Calculated properties

| formula | case | method | remark | initial-state O 1s binding-energy shift (relative to its element's mean in the defect-free film) [eV] | initial-state O 1s binding-energy shift (relative to the same atom without the defect) [eV] |
|---|---|---|---|---|---|
| a-GaZnO (Ga:Zn = 5:1) | O atom (bonded to 3 Ga; 2.64 Å from the defect) at interstitial H (charge +1; as a hydroxyl; nearest metals Ga at 2.4 Å, Ga at 2.5 Å, Ga at 2.5 Å, Zn at 3.0 Å and Ga at 3.1 Å) | r²SCAN | not checked against measurements; a learned potential made the glass; without the cell's charged background, about 0.2 eV higher per unit of positive charge; with the core hole its sign may differ | 0.72 | 0.20 |
| amorphous In-Ga-Zn-O (In:Ga:Zn = 1:3:6) | O atom (bonded to 1 In, 2 Ga and 1 Zn; 3.42 Å from the defect) at an O vacancy holding two H (charge +2; as one H on metal and a hydroxyl; the missing O was bonded to 3 In and 1 Zn; nearest metals In at 2.2 Å, In at 2.4 Å, Zn at 2.5 Å, In at 3.1 Å and In at 3.2 Å) | r²SCAN | not checked against measurements; a learned potential made the glass; without the cell's charged background, about 0.2 eV higher per unit of positive charge; with the core hole its sign may differ | 0.61 | -0.03 |